Compound, Space group, System, Method, Remark, ⟨σ_∥⟩ (tension positive) [GPa]
SiGe, "Pmm2, no. 25", (001)-plane biaxial strain: +3%, r²SCAN, -, 4.391
β-quartz silica, -, (11-20)-plane biaxial strain: +1.5%, GGA-PBE, -, 3.032
SnHfZn2O6, "R3, no. 146", (0001)-plane biaxial strain: +1%, GGA-PBEsol, doubtful, 3.417
hafnium oxide, "Pbca, no. 61", (001)-plane biaxial strain: +2.4%, GGA-PBE, -, 9.731
NiTi4P, "P4/mcc, no. 124", (100)-plane biaxial strain: +0.75%, GGA-PBEsol, doubtful, 1.511
SnSi5C2Ge4, "Pm, no. 6", (001)-plane biaxial strain: -1%, GGA-PBEsol, -, -1.907
AlGaSb2, "C2/m, no. 12", (001)-plane biaxial strain: -1%, r²SCAN, -, -1.050
Sn2AuSb2, "Aea2, no. 41", (001)-plane biaxial strain: +1%, GGA-PBEsol, -, 0.742
Ni2PrB2C, "I4/mmm, no. 139", (110)-plane biaxial strain: +1.2%, GGA-PBEsol, -, 4.002
Ti4MoN5, R-3m, +1% biaxial strain in the (0001) plane, GGA-PBE, -, 4.937
tin antimonide, "Pmna, no. 53", "-3% biaxial strain parallel to (001), zero out-of-plane strain", GGA-PBEsol, -, -4.456
ZnMg3O4, "R-3m, no. 166", (10-10)-plane biaxial strain: -1.5%, GGA-PBEsol, doubtful, -5.561
Cu5Gd, "P6/mmm, no. 191", (0001)-plane biaxial strain: +1%, MACE-MPA-0 (machine-learned potential), -, 1.651
PbTaS2, "P6_3/mmc, no. 194", (0001)-plane biaxial strain: -1.6%, GGA-PBE, -, -3.176
PbCdMg2, "Pmm2, no. 25", (100)-plane biaxial strain: -3%, RPBE, -, -0.209
Zn2SeTe, R3m, -1.2% biaxial strain in the (0001) plane, GGA-PBEsol, doubtful, -1.509
WSnO5, "Pmc2_1, no. 26", (100)-plane biaxial strain: +1.6%, MACE-MPA-0 (machine-learned potential), doubtful: it relaxed to a cell whose proportions differ from the given one's by over 8%, 1.145
PdPtSe4, "P2_1/c, no. 14", (001)-plane biaxial strain: +3%, rev-vdW-DF2, -, 2.261
In3ScO6, R3, "-3% biaxial strain in the (0001) plane, other dimensions held", GGA-PBE, -, -13.89
PdAg2O2, "Immm, no. 71", "+3.6% biaxial strain parallel to (001), zero out-of-plane strain", GGA-PBE, -, 7.256
Ge2SiN4, "P2_1/m, no. 11", "-2.4% biaxial strain parallel to (010), zero out-of-plane strain", GGA-PBE, -, -12.65
wurtzite magnesium telluride, -, (11-20)-plane biaxial strain: +2.4%, LDA, -, 1.290
GaAlO3, R3c, "-3% biaxial strain in the (0001) plane, other dimensions held", GGA-PBE, doubtful, -19.09
InCuGeSe4, "I-4, no. 82", (001)-plane biaxial strain: +1%, GGA-PBEsol, doubtful, 0.478